Calculated properties

According to DFT (PBEsol), tetragonal titanium(II) hydride(101) surface (7.6 Å slab) has a height difference between the highest and lowest nuclei in the film of 6.634 Å and a shortest interatomic distance of 1.854 Å.